Simulation summary

harmonic transition-state theory on rev-vdW-DF2 gives the reaction MoO(acac)2(OH)* + H* → MoO(acac)2* + H2O* on Mo(110) (acac: acetylacetonate) (remark: this method missed its lab check on barriers; only an estimate, as no saddle converged) a base-10 logarithm of the per-site forward rate constant in s⁻¹ at 200 °C and unit coverages of -0.4, a base-10 logarithm of the per-site forward rate constant in s⁻¹ at 300 °C and unit coverages of 2.1, a base-10 logarithm of the per-site forward rate constant in s⁻¹ at 400 °C and unit coverages of 3.9 and a base-10 logarithm of the per-site reverse rate constant in s⁻¹ at 300 °C and unit coverages of 8.7.